Calculated properties

Within PBEsol, a neutral As-on-Se antisite (site 1 of 2) in Y6GaAs2Se3 (C2/m) (36-atom cell, from the pure elements) (remark: doubtful: it relaxed to a cell whose proportions differ from the given one's by over 8%) is found to have a defect formation energy of 0.70 eV. Within MACE-MPA-0 (machine-learned potential), BaTaNO2 (Imma) is found to have an elastic Debye temperature of 478.5 K. Within PBEsol, Cl substituting for O in Sr3AlO (Pm-3m) (1 in 8) is found to have a density of states within about 0.4 eV of the Fermi level of 0.657 states/eV per atom. Within r2SCAN, the neutral Co vacancy (VCo) in YCo2P2 (P-3m1) (30-atom cell, μi = μi(pure element)) is found to have a defect formation energy of 1.45 eV. A 2D sheet of Ge3AsP2 (C2/m) (2-layer) was studied in r²SCAN+D3(BJ), where its mean electron mass equals 0.29 electron masses. Within r2SCAN, Cs3Rb3Bi2 (11-20) (P3m1) (12.9 Å slab) is found to have a theoretical smallest direct gap of 0.259 eV. Within HSEsol, BaSn2Ge2 (100) (I4/mmm) (4.9 Å slab) (remark: doubtful: it includes the strain energy of another functional's geometry) is found to have a surface energy of 0.46 J/m². The neutral Al vacancy (VAl) in SrAl2S4 (Cccm) (28-atom cell, μi = μi(pure element)) was studied in r2SCAN, where its defect formation energy equals 5.98 eV. K2FeRuO6 (R-3m) was studied in PBEsol, where its theoretical band gap equals 0.00 eV. Within BEEF-vdW, a neutral Ta vacancy (site 2 of 2) in NaSr2Ta3O9 (P-3m1) (30-atom cell, from the pure elements) (remark: doubtful: it includes the strain energy of another functional's geometry) is found to have a defect formation energy of 4.58 eV. NiSiSe (010) (Pca21) (11.4 Å slab) was studied in BEEF-vdW (remark: doubtful: it includes the strain energy of another functional's geometry), where its surface energy equals 0.53 J/m². In experiments on Y2O3 (Ia-3), the band gap is 5.6 eV (approximate value). A-type Y2O3 (P-3m1) was studied in DD-RSH-CAM, where its theoretical widest gap near the Fermi level equals 7.182 eV and its theoretical gap between filled and empty levels equals 7.182 eV.